Simulation summary

RhW4Ta5 (P4/mmm) / r²SCAN / PDOS(EF) of tantalum 5d orbitals per eV per atom of Ta: 0.36 / PDOS(EF) of tungsten 5d orbitals per eV per atom of W: 0.50 / PDOS(EF) of rhodium 4d orbitals per eV per atom of Rh: 0.46
Rh2NiCa2 (Immm) / r²SCAN / PDOS(EF) of calcium 3d orbitals per eV per atom of Ca: 0.11 / PDOS(EF) of nickel 3d orbitals per eV per atom of Ni: 0.76 / PDOS(EF) of rhodium 4d orbitals per eV per atom of Rh: 0.63